Calculated properties

Q: What does r2SCAN shifted to the HSE06 gap give for BaNbO2N (P4/mmm)?
A: The static index of refraction (electronic only) is 2.91, the clamped-ion dielectric permittivity ε(∞) is 8.48, the refractive index at a wavelength of 589 nm is 3.08, the long-wavelength refractive-index anisotropy is 1.039, the birefringence Δn at 589 nm is 1.831 and the absorption threshold for vertical transitions at α = 1 μm⁻¹ is 1.24 eV.

Task: estimate the r2SCAN shifted to the HSE06 gap result for K2Ag2GeS4 (Fddd).
Answer: static index of refraction (electronic only) 2.20, clamped-ion dielectric permittivity ε(∞) 4.84, refractive index at a wavelength of 589 nm 2.32, long-wavelength refractive-index anisotropy 0.040, birefringence Δn at 589 nm 0.074 and V-number 13